formula  symmetry  functional  bulk elastic modulus [GPa]
Bi5Se8  F-43m  r2SCAN+rVV10  31
ScNb3C4  Cmmm  DFT-r2SCAN  276
ScCdSn  I4/mmm  r2SCAN+rVV10  75
Sr9Cu2Zn4O14  C2/m  DFT-r2SCAN  93
Sc2In2N  R-3m  DFT-r2SCAN  91
strontium tellurate  P21/c  r2SCAN+rVV10  54
Pt2Ga3  P-3m1  DFT-r2SCAN  152
Ca2InN  Cmcm  DFT-r2SCAN  48
zinc cyanamide  I-42d  DFT-r2SCAN  79
MgCu3  P63/mmc  DFT-r2SCAN  111
Rb2LiMoCl6  Fm-3m  r2SCAN+U+rVV10  30
CuPt-ordered GaAlAs2  -  DFT-r2SCAN  74
LuAg  Pm-3m  DFT-r2SCAN  80
FeCo7  Fm-3m  DFT-r2SCAN  206
cubic lanthanum titanium trioxide  Pm-3m  r2SCAN+rVV10  205
padmaite (BiPdSe)  -  r2SCAN+rVV10  92
Ca9Ge5  P63/m  DFT-r2SCAN  41
LuTe3  Cmcm  r2SCAN+rVV10  48
Mg32MoPt16Sn15  P1  DFT-r2SCAN  88
Ba2PbOsO6  C2/m  DFT-r2SCAN  106
Y2InSn3  Cmmm  r2SCAN+rVV10  66
Gd2ZrO5  C2/c  DFT-r2SCAN  156
Mg2GaPN4  Pc  DFT-r2SCAN  172
HfReSi  P-62m  DFT-r2SCAN  232